Calculated properties

ordered Sn0.5Ge0.5Te (P4/mmm, No. 123) by MACE-MPA-0 (machine-learned potential) -> formation energy -0.2 eV/atom
Ba2HfTiO6 (Fm-3m, No. 225) by r²SCAN+rVV10 -> formation energy -3.6 eV/atom
K4ZnAs2 (C222_1, No. 20) by WC -> formation energy -0.5 eV/atom
LaNbO4 (lanthanum orthoniobate) (P-4m2, No. 115) by PBEsol -> formation energy -2.9 eV/atom
willemite-II trisilicon tetranitride by PW91 -> formation energy -1.2 eV/atom; vs observed: Si3N4 (β, P63): formation enthalpy = -852 kJ/mol
RuCo2Si6 (P-3m1) by PBEsol (remark: doubtful: it includes the strain energy of another functional's geometry) -> formation energy -0.5 eV/atom
In2AuSb (F-43m, No. 216) by MACE-MPA-0 (machine-learned potential) -> formation energy 0.1 eV/atom
KAlTe2 (Amm2) by AM05 (remark: doubtful: it includes the strain energy of another functional's geometry) -> formation energy -0.5 eV/atom